Calculated properties

| crystal | space group | case | theory | result |
|---|---|---|---|---|
| Sr5CuO9 | P2/m, monoclinic | (001) slab | r²SCAN+U+rVV10 | surface energy σ 0.49 J/m2 |
| Mo5PtGe2 | I4/mcm | (100) surface | DFT-r2SCAN | electron work function 3.98 eV |
| SrCaCo(PO4)2 | P-1 | - | r²SCAN+U | formation energy per atom -2.83 eV per atom |
| Sn4Sr3Se | I4/mcm, tetragonal | - | r²SCAN+rVV10 | volumetric mass density 5.61 g/cm3; energy relative to the most stable decomposition products -3 meV/atom; atomisation energy per atom 3.87 eV per atom; DOS at the Fermi level 0.07 per eV per atom |